Computed values

gas-phase reaction AlHF2 → AlF2 + H; optB88-vdW//PBE0-D3(BJ) (remark: not checked against measurements); 298 K enthalpy of reaction 346.8 kJ/mol
CHCCHCHCHC(a) → CCHCHCHC(a) + CH(a) on the copper (111) surface; optB88-vdW//rev-vdW-DF2 (remark: not checked against measurements); reaction energy at infinite separation of the adsorbed species 1.25 eV